La₆O₁₆ (C2/m, no. 12) was studied in r²SCAN+rVV10, where its calculated band gap equals 0.41 eV.
ReTiC₂ (P6₃/mmc, no. 194) was studied in DFT-r2SCAN, where its calculated band gap equals 0.00 eV.
Ga₂Pt₂O₇ (C2/m, no. 12) was studied in DFT-r2SCAN, where its calculated band gap equals 2.09 eV.
Within DFT-r2SCAN, In3Ga3As2P4 (I-42d) is found to have a calculated band gap of 1.19 eV.
Al₆PtPd₂ (Immm, no. 71) was studied in DFT-r2SCAN, where its calculated band gap equals 0.00 eV.
Within DFT-r2SCAN, Sn₂Be₂AsP₃ (C2, no. 5) is found to have a calculated band gap of 1.07 eV.
MgAl4Te7 (P21) was studied in HSEsol, where its calculated band gap equals 1.84 eV.
Experiment gives CuYO2 (phase not stated) an optical gap of 3.5 eV. hexagonal delafossite CuYO₂ was studied in r²SCAN+U, where its calculated band gap equals 3.29 eV.
Within DFT-r2SCAN, Zr₂Hf₂HgSr₃O₁₂ (P1, no. 1) is found to have a calculated band gap of 2.85 eV.
Ba₃Te₂O₉ (P6₃/mmc, no. 194) was studied in DFT-r2SCAN, where its calculated band gap equals 3.40 eV.
Within HSE06+D3, ZnCd₂O₃ (Cmc2₁, no. 36) is found to have a calculated band gap of 1.44 eV.
Within DFT-HSE06, MgZnGe2As4 (P2221) is found to have a calculated band gap of 0.00 eV.
V₂Ta₆LaSr₇O₂₄ (R3, no. 146) was studied in DFT-r2SCAN, where its calculated band gap equals 0.00 eV.
Within r²SCAN+U, FeMnO₃ (Ibca, no. 73) is found to have a calculated band gap of 1.32 eV.
Within DFT-HSE06, Y₂CS (R3̄m, no. 166) is found to have a calculated band gap of 0.45 eV.
Within r²SCAN+rVV10, Mo₂NbHg₂KTe₃Se₃ (Cm, no. 8) is found to have a calculated band gap of 0.72 eV.
In experiments on Na2ZnSnS4 (tetragonal, I-4), the band gap is 3.1 eV. Na2ZnSnS4 (I-42m) was studied in DD-r²SCANH with spin-orbit coupling, where its calculated band gap equals 3.76 eV.
SbBO₆Te (P2₁, no. 4) was studied in DD-RSH-CAM with spin-orbit coupling, where its calculated band gap equals 5.81 eV.
Within DD-r²SCANH, MgS (P6₃/mmc, no. 194) is found to have a calculated band gap of 5.07 eV.
Within DFT-HSE06, Bi₂DyCsSe₅ (Pnma, no. 62) (remark: 4f levels left out) is found to have a calculated band gap of 1.91 eV.
AlGe₈Sb (Pmn2₁, no. 31) was studied in DFT-HSE06, where its calculated band gap equals 0.63 eV.
Os₂CrNiSr₂Ba₂O₁₂ (R3̄m, no. 166) was studied in DFT-r2SCAN, where its calculated band gap equals 0.00 eV.
HfBi₂O₄S (Pc, no. 7) was studied in DFT-HSE06, where its calculated band gap equals 1.88 eV.
Within r²SCAN+rVV10, BiLa₃S₆ (R3̄, no. 148) is found to have a calculated band gap of 2.60 eV.